Simulation summary

Q: What does r²SCAN give for a Zn atom (bonded to 4 O at 1.92 to 2.07 Å) in InGaZnO4 (amorphous) (no defects, quench #5) (remark: such values missed their lab check; a learned potential made the glass)?
A: The quadrupole coupling C_Q of ⁶⁷Zn is -16.1 MHz and the field-gradient asymmetry η is 0.63.